DFT results

Formula & System & Method & Silicon–hydrogen separation along the bond to the leaving group [Å] & Silicon–fluorine distance in the new bond [Å] & Bond angle between the newly attached and departing groups [°] \\
\hline
intermediate in the aqueous cleavage of the Si-H bond of Si(SiH3)2(OH)-H (a cluster model of silicon) by F⁻ with NH4⁺ & 3 further explicit waters, etchant at 1 mol/L, its parts already together, associative path; at this point: adduct & B3LYP-D4/C-PCM & 1.478 & 2.256 & 79 \\